Calculations on a (001)-oriented slab of Pb₂O₃ (approximately 9 Å thick, with Sn on the outermost Pb sites) with SCAN+rVV10 yield an electron affinity of 4.7 eV.